Calculated properties

| crystal | space group | case | functional | remark | result | measured |
|---|---|---|---|---|---|---|
| zinc-blende indium monoantimonide | - | under uniaxial strain of -1% in the [110] direction | DFT-r2SCAN | - | lowest optical phonon at the zone centre (negative if imaginary) 174.2 cm⁻¹; mean lattice thermal conductivity at 300 K 16.20 W/(m K); mean lattice thermal conductivity at 300 K with a single isotope of each element 16.31 W/(m K) | unstrained InSb (zincblende, F-43m): thermal conductivity 18 W/(m K) (298 K) |
| Y2RhGe | Amm2, #38 | - | DFT-PBEsol | - | lowest optical phonon at the zone centre (negative if imaginary) 83.03 cm⁻¹ | - |
| NbWS4 | Amm2, #38 | - | HSE06+D3(BJ) | doubtful | lowest optical phonon at the zone centre (negative if imaginary) 40.01 cm⁻¹ | - |
| BTe | R-3m | - | rVV10 | - | lowest optical phonon at the zone centre (negative if imaginary) 92.14 cm⁻¹; mean lattice thermal conductivity at 300 K 40.46 W/(m K); lattice thermal conductivity across the c axis at 300 K 59.49 W/(m K); mean lattice thermal conductivity at 300 K with a single isotope of each element 62.47 W/(m K) | - |
| MgZrTiO5 | Cmc2_1, #36 | at 8 gigapascals | DFT-PBEsol | - | lowest optical phonon at the zone centre (negative if imaginary) 99.87 cm⁻¹; mean electronic relative permittivity 4.513; long-wavelength refractive index (mean over directions) 2.124 | - |
| NaLuAs2O6 | R3 | - | DFT-PBEsol | - | lowest optical phonon at the zone centre (negative if imaginary) -75.52 cm⁻¹; mean electronic relative permittivity 5.215; long-wavelength refractive index (mean over directions) 2.284 | - |
| WTiC | P-3m1, #164 | - | PET-MAD-S 1.6 (machine-learned potential) | - | lowest optical phonon at the zone centre (negative if imaginary) 55.89 cm⁻¹ | - |
| MgZrZn | P4/nmm, #129 | (001)-plane biaxial strain: +2.4% | DFT-PBEsol | - | lowest optical phonon at the zone centre (negative if imaginary) 72.78 cm⁻¹ | - |
| TaCo2Cu | P4/mmm | - | DFT-PBEsol | - | lowest optical phonon at the zone centre (negative if imaginary) 145.9 cm⁻¹; resistivity from phonons at 300 K (in the basal plane) 10.34 μΩ cm; resistivity from phonons at 300 K (along c) 9.699 μΩ cm; electron-phonon coupling constant λ 0.067; electrons' mean free path at 300 K 39.83 nm | - |
| CdInAlTe4 | I-4, #82 | - | PET-MAD-S 1.6 (machine-learned potential) | - | lowest optical phonon at the zone centre (negative if imaginary) 51.85 cm⁻¹; mean lattice thermal conductivity at 300 K 3.528 W/(m K); lattice thermal conductivity across the c axis at 300 K 3.223 W/(m K); lattice thermal conductivity along the c axis at 300 K 4.138 W/(m K); mean lattice thermal conductivity at 300 K with a single isotope of each element 3.577 W/(m K) | - |
| MgZn4STe4 | I-4, #82 | - | r2SCAN+D3(BJ) | - | lowest optical phonon at the zone centre (negative if imaginary) 64.32 cm⁻¹; mean electronic relative permittivity 6.860; long-wavelength refractive index (mean over directions) 2.619; birefringence (extraordinary less ordinary index) -0.010 | - |
| Bi2Se3 (dibismuth triselenide) | R-3c, #167 | constrained to the Bi2S3 lattice | DFT-r2SCAN | - | lowest optical phonon at the zone centre (negative if imaginary) 19.93 cm⁻¹ | - |
| MgNb2Ni3 | P4/mmm, #123 | - | DFT-r2SCAN | - | lowest optical phonon at the zone centre (negative if imaginary) 97.46 cm⁻¹ | - |
| Ga3AlN3Sb | P3m1 | - | DFT-HSE06 | - | lowest optical phonon at the zone centre (negative if imaginary) 32.81 cm⁻¹ | - |
| Ga2AlBi3 | Pmm2 | - | DFT-PBEsol | metallic, and in good metals electrons carry most of the heat; the lattice part leaves out scattering by electrons, so may be too high | lowest optical phonon at the zone centre (negative if imaginary) 28.14 cm⁻¹; mean lattice thermal conductivity at 300 K 11.41 W/(m K); mean lattice thermal conductivity at 300 K with a single isotope of each element 11.45 W/(m K) | - |
| SrMg4Sc | F-43m, #216 | - | PET-OMat-S (machine-learned potential) | - | lowest optical phonon at the zone centre (negative if imaginary) 103.0 cm⁻¹ | - |
| ScZr2Al | P4/mmm | - | HSE12 | - | lowest optical phonon at the zone centre (negative if imaginary) 95.97 cm⁻¹ | - |
| Sr2NiO2F2 | I4/mmm, #139 | - | DFT-PBEsol | - | lowest optical phonon at the zone centre (negative if imaginary) 123.3 cm⁻¹ | - |
| CsSrIrH6 | F-43m | on the lattice of CsBaIrH6 | DFT-PBEsol | - | lowest optical phonon at the zone centre (negative if imaginary) 51.29 cm⁻¹; mean electronic relative permittivity 3.595; long-wavelength refractive index (mean over directions) 1.896; birefringence (extraordinary less ordinary index) 0.000 | - |
| ZrTiNiSi3 | Amm2, #38 | - | DFT-PBEsol | - | lowest optical phonon at the zone centre (negative if imaginary) 104.6 cm⁻¹ | - |
| NiPd5 | Cmmm, #65 | - | DFT-PBEsol | - | lowest optical phonon at the zone centre (negative if imaginary) 129.6 cm⁻¹ | - |
| Ti4ZnInO2 | P-6m2, #187 | (10-10)-plane biaxial strain: -1.2% | DFT-PBEsol | - | lowest optical phonon at the zone centre (negative if imaginary) 77.65 cm⁻¹ | - |
| Ba4Pt | Pm-3m, #221 | - | DFT-PBEsol | - | lowest optical phonon at the zone centre (negative if imaginary) 42.24 cm⁻¹; electron-phonon coupling constant λ 0.199; electrons' mean free path at 300 K 9.918 nm | - |
| Sn5Ge2Si3 | Imm2, #44 | (100)-plane biaxial strain: -0.8% | DFT-PBEsol | - | lowest optical phonon at the zone centre (negative if imaginary) 27.27 cm⁻¹ | - |